DFT results

| formula | symmetry | theory | static dielectric constant ε0 |
|---|---|---|---|
| Cd2BeO3 | Cmc21 | DFT-r2SCAN | 11.2 |
| O8 P2 Sb1 V1 | No. 11 | r2SCAN+U and HSE06 | 10.4 |